With r2SCAN meta-GGA, we obtain for Cs2PoSeS (Imm2, No. 44) a formation enthalpy of -1.0 eV/atom.
With r2SCAN meta-GGA, we obtain for Gd2Re2B2C (C2/m, No. 12) (remark: the magnetic order is undecided) a site magnetic moment (max.) of 7.00 μB, a magnetization of 0.00 T, a magnitude of the spin polarisation of the Fermi-level density of states of 0.0 % and a ferromagnetic stabilization energy relative to the lowest competing magnetic order of -1 meV per magnetic atom.
With PBEsol, fully quasi-harmonic, we obtain for Hf3B2N2 (R-3m) a fully quasi-harmonic average linear thermal expansivity at room temperature using the PBEsol functional of 6.1 ×10⁻⁶ K⁻¹.
With r2SCAN meta-GGA, we obtain for Ti3SnC (Pm-3m) a solar absorptance of a flat surface of 50 %, a plasmonic FOM (−Re ε/Im ε) at 450 nm of 0.00, a spectral reflectance at 450 nm of 45 % and a variation of reflectance R with polarisation at 450 nm of 2 points.